HSE06 on r2SCAN geometries gives GaAlAs2 (P-4m2) with Si on 12.5% of the Al sites (1.4×10²¹ cm⁻³) (ordered alloy, periodic array of neutral dopants, at the undoped r2SCAN lattice, no spin-orbit coupling) (remark: not checked against measurements; the sampled k-points may miss some valleys) a penetration of the Fermi level into the conduction band of 0.457 eV. TASK on r2SCAN geometries gives Zn2SnO4 (P4122) with Mo on 6.25% of the Zn sites (1.5×10²¹ cm⁻³) (periodic array of neutral dopants, site beside 6 O, at the undoped r2SCAN lattice, no spin-orbit coupling) (remark: not checked against measurements) a penetration of the Fermi level into the conduction band of the impurity-free host with as many electrons in a uniform positive background of 1.301 eV. LAK on r2SCAN geometries gives ZnO (P63mc) at a doping level of 2.6×10²¹ cm⁻³ (6.25% substitution of Zn by Tl) (periodically repeated neutral dopants, lattice constants fixed at the undoped r2SCAN values, no SOC) (remark: not checked against measurements) a Fermi energy referenced to the CBM (RBA, dopant-free host, same electron density) of 1.737 eV and a g(EF) of the undoped host in the rigid-band model at equal electron concentration of 3.3e+21 per eV per cm³. LAK on r2SCAN geometries predicts that MgZnO2 in space group Pmc2₁ doped to 1.3×10²¹ cm⁻³ with H on the O sublattice (3.12% of sites) (ordered alloy, periodic array of neutral dopants, site beside 2 Mg and 2 Zn, at the undoped r2SCAN lattice, site symmetry m, no spin-orbit coupling) (remark: not checked against measurements; another form is close in energy, and other methods may prefer it) has a penetration of the Fermi level into the conduction band of the impurity-free host with as many electrons in a uniform positive background of 1.086 eV. LAK on r2SCAN geometries predicts that S-doped GaAlAs2 (P-4m2, 1.4×10²¹ cm⁻³, 6.25% of As sites substituted) (atomically ordered alloy, neutral dopants on a regular lattice, r2SCAN cell of the dopant-free crystal, SOC off) (remark: not checked against measurements; the sampled k-points may miss some valleys) has a penetration of the Fermi level into the conduction band of the impurity-free host with as many electrons in a uniform positive background of 0.496 eV. LAK on r2SCAN geometries predicts that I:CdS in the wurtzite (P6₃mc) structure at [I] = 2.8×10²⁰ cm⁻³, i.e. 1.39% of the S sites (ordered doping with neutral centers, lattice parameters constrained to undoped r2SCAN+rVV10 values, excluding spin-orbit coupling) (remark: not checked against measurements) has a penetration of the Fermi level into the conduction band of 0.622 eV. TASK on r2SCAN geometries gives Ge-substituted InGaZnO4 (R3m, 11.1% of the Zn sublattice, 1.4×10²¹ cm⁻³) (Ga and Zn ordered into separate layers, periodic C1h impurity centers in the neutral charge state, lattice vectors from r2SCAN before doping, SOC off) (remark: not checked against measurements) a Fermi energy referenced to the CBM (RBA, dopant-free host, same electron density) of 1.793 eV and a g(EF) of the undoped host in the rigid-band model at equal electron concentration of 3.1e+21 per eV per cm³. TASK on r2SCAN geometries gives Zn2SnO4 (P4122) with Zr on 3.12% of the Zn sites (7.7×10²⁰ cm⁻³) (periodic array of neutral dopants, site beside 6 O, at the undoped r2SCAN lattice, site symmetry 2, no spin-orbit coupling) (remark: not checked against measurements; another form is close in energy, and other methods may prefer it) a penetration of the Fermi level into the conduction band of the impurity-free host with as many electrons in a uniform positive background of 1.300 eV. LAK on r2SCAN geometries gives Al-substituted cubic ZnS (F-43m) ([Al] = 8.0×10²⁰ cm⁻³, 3.12% of Zn sites) (periodically repeated neutral dopants, lattice constants fixed at the undoped r2SCAN values, no SOC) (remark: not checked against measurements) a Fermi energy referenced to the CBM (RBA, dopant-free host, same electron density) of 0.923 eV and a g(EF) of the undoped host in the rigid-band model at equal electron concentration of 3.3e+21 per eV per cm³. r²SCAN gives α-Ga2O3 (R-3c) containing 1.3×10²¹ cm⁻³ substitutional Hf on Ga sites (3.12% site fraction) (periodically repeated neutral dopants, lattice constants fixed at the undoped r2SCAN values, no SOC) (remark: not checked against measurements) a Fermi energy referenced to the CBM (RBA, dopant-free host, same electron density) of 1.280 eV and a g(EF) of the undoped host in the rigid-band model at equal electron concentration of 2e+21 per eV per cm³. r²SCAN predicts that Bi-doped Si3Ge (P-4m2, 0.521% of Si sites substituted, 1.9×10²⁰ cm⁻³) (ordered alloy, periodic neutral dopants, site beside 2 Si and 2 Ge, undoped r2SCAN lattice, site symmetry mm2, no SOC) (remark: not checked against measurements; another form is close in energy, and other methods may prefer it; the sampled k-points may miss some valleys) has a penetration of the Fermi level into the conduction band of 0.213 eV. TASK on r2SCAN geometries predicts that 7.6×10²⁰ cm⁻³ S-doped SiC (polytype 3C, F-43m, Si-site dopant fraction 1.56%) (neutral dopants in a periodic supercell, lattice constants fixed at the undoped r2SCAN values, -43m site symmetry, without SOC) (remark: not checked against measurements; another form is close in energy, and other methods may prefer it) has a penetration of the Fermi level into the conduction band of 0.617 eV. r²SCAN gives Re-substituted InGaZnO4 (R3m, 11.1% of the Zn sublattice, 1.4×10²¹ cm⁻³) (crystal whose Ga and Zn sit in distinct layers, charge-neutral dopants in a periodic supercell, lattice of the undoped host from r2SCAN, local symmetry 1, spin-orbit omitted) (remark: not checked against measurements; another form is close in energy, and other methods may prefer it) a penetration of the Fermi level into the conduction band of the impurity-free host with as many electrons in a uniform positive background of 1.344 eV. LAK on r2SCAN geometries gives heavily Ta-doped In2O3 (Ia-3) with 1.56% substitution on the In sublattice (4.8×10²⁰ cm⁻³) (charge-neutral periodic doping, site bonded to 6 oxygen atoms, cell fixed to the undoped r2SCAN lattice, dopant site symmetry 2, no spin-orbit interaction) (remark: not checked against measurements; another form is close in energy, and other methods may prefer it) a Fermi energy referenced to the CBM (RBA, dopant-free host, same electron density) of 1.172 eV and a g(EF) of the undoped host in the rigid-band model at equal electron concentration of 1.6e+21 per eV per cm³. r²SCAN gives AlAs (F-43m) with a substitutional selenium concentration of 1.4×10²¹ cm⁻³ (6.25% of the arsenic sublattice) (periodically repeated neutral dopants, lattice constants fixed at the undoped r2SCAN values, no SOC) (remark: not checked against measurements) a Fermi energy referenced to the CBM (RBA, dopant-free host, same electron density) of 0.485 eV and a g(EF) of the undoped host in the rigid-band model at equal electron concentration of 5.2e+21 per eV per cm³. HSE06 on r2SCAN geometries predicts that MgZnO2 in space group Pmc2₁ doped to 1.3×10²¹ cm⁻³ with Hf on the Mg sublattice (6.25% of sites) (atomically ordered alloy, neutral dopants on a regular lattice, r2SCAN cell of the dopant-free crystal, SOC off) (remark: not checked against measurements) has a penetration of the Fermi level into the conduction band of 1.621 eV. HSE06 on r2SCAN geometries gives Zn2SnO4 (P4122) doped with 3.1×10^21 cm^-3 Ga on Zn sites (12.5% substitution) (charge-neutral periodic doping, site bonded to 6 oxygen atoms, cell fixed to the undoped r2SCAN lattice, dopant site symmetry 2, no spin-orbit interaction) (remark: not checked against measurements; another form is close in energy, and other methods may prefer it) a Fermi energy referenced to the CBM (RBA, dopant-free host, same electron density) of 1.938 eV and a g(EF) of the undoped host in the rigid-band model at equal electron concentration of 3.4e+21 per eV per cm³. HSE06 on r2SCAN+rVV10 geometries gives γ-polytype InSe (R3m) where Br occupies 3.12% of the Se sites, dopant density 5.3 × 10²⁰ cm⁻³ (bulk layered crystal, periodic array of neutral dopants, site bound to 3 In within the top half of its layer (z axis), at the pristine r2SCAN+rVV10 lattice, dopant on a 3m site, spin-orbit coupling not included) (remark: not checked against measurements; another form is close in energy, and other methods may prefer it; the sampled k-points may miss some valleys) a penetration of the Fermi level into the conduction band of the impurity-free host with as many electrons in a uniform positive background of 0.820 eV. HSE06 on r2SCAN geometries gives wz-CdS (P6_3mc) with Cl substituting on 6.25% of the S sites, 1.2×10²¹ cm⁻³ (ordered doping with neutral centers, lattice parameters constrained to undoped r2SCAN+rVV10 values, excluding spin-orbit coupling) (remark: not checked against measurements) a Fermi energy referenced to the CBM (RBA, dopant-free host, same electron density) of 1.377 eV and a g(EF) of the undoped host in the rigid-band model at equal electron concentration of 2.2e+21 per eV per cm³. TASK on r2SCAN geometries predicts that heavily S-doped InN (P6₃mc) at a doping level of 4.5×10²⁰ cm⁻³ (1.39% of N replaced) (periodically repeated neutral dopants, lattice constants fixed at the undoped r2SCAN values, no SOC) (remark: not checked against measurements) has a Fermi energy referenced to the CBM (RBA, dopant-free host, same electron density) of 1.173 eV and a g(EF) of the undoped host in the rigid-band model at equal electron concentration of 9.7e+20 per eV per cm³. r²SCAN gives Cl:CdSe in the wurtzite (P6₃mc) structure at [Cl] = 2.4×10²⁰ cm⁻³, i.e. 1.39% of the Se sites (ordered doping with neutral centers, lattice parameters constrained to undoped r2SCAN+rVV10 values, excluding spin-orbit coupling) (remark: not checked against measurements) a penetration of the Fermi level into the conduction band of the impurity-free host with as many electrons in a uniform positive background of 0.815 eV. LAK on r2SCAN geometries gives H-doped anatase TiO2 (I41/amd) with 1.56% of the O sites substituted (9.1×10²⁰ cm⁻³) (periodically repeated neutral dopants, lattice constants fixed at the undoped r2SCAN values, no SOC) (remark: not checked against measurements) a penetration of the Fermi level into the conduction band of 0.293 eV. TASK on r2SCAN geometries predicts that heavily O-doped InN (P6₃mc) at a doping level of 8.9×10²⁰ cm⁻³ (2.78% of N replaced) (periodically repeated neutral dopants, lattice constants fixed at the undoped r2SCAN values, no SOC) (remark: not checked against measurements) has a Fermi energy referenced to the CBM (RBA, dopant-free host, same electron density) of 1.530 eV and a g(EF) of the undoped host in the rigid-band model at equal electron concentration of 1.5e+21 per eV per cm³. TASK on r2SCAN geometries predicts that Zn2SnO4 (P4122) doped with 3.1×10^21 cm^-3 Mo on Zn sites (12.5% substitution) (charge-neutral periodic doping, site bonded to 6 oxygen atoms, cell fixed to the undoped r2SCAN lattice, no spin-orbit interaction) (remark: not checked against measurements; the Fermi level is uncertain) has a penetration of the Fermi level into the conduction band of 1.678 eV.